First-principles data

Within DFT-HSE06, SnIF [No. 62] is found to have a calculated direct band gap of 2.57 eV.